{"compound": "substitutional nitrogen impurity (N_O) in amorphous In-Ga-Zn-O of composition In:Ga:Zn = 1:4:1", "system": "charge state 0, N–Ga bond lengths 1.85, 1.86 and 2.00 Å", "method": "r2SCAN", "remark": "a learned potential made the glass", "Bader charge q_Bader of that N [e]": -1.14}
{"compound": "amorphous gallium zinc oxide (1:2 Ga:Zn) with one O replaced by N", "system": "charge 0, with N bonded to Zn at 1.89 Å, Zn at 1.90 Å, Zn at 1.91 Å, Zn at 2.30 Å", "method": "r2SCAN", "remark": "a learned potential made the glass", "Bader charge q_Bader of that N [e]": -1.19}
{"compound": "N on O's site in amorphous In-Ga-Zn oxide (In:Ga:Zn = 2:3:1)", "system": "charge 0, with N bonded to Ga at 1.90 Å, Ga at 1.90 Å, In at 2.19 Å", "method": "r2SCAN", "remark": "a learned potential made the glass", "Bader charge q_Bader of that N [e]": -1.13}
{"compound": "amorphous gallium zinc oxide (5:1 Ga:Zn) with one O replaced by N", "system": "charge state 0, N–Ga bond lengths 1.89, 1.89 and 1.92 Å", "method": "r2SCAN", "remark": "a learned potential made the glass", "Bader charge q_Bader of that N [e]": -1.20}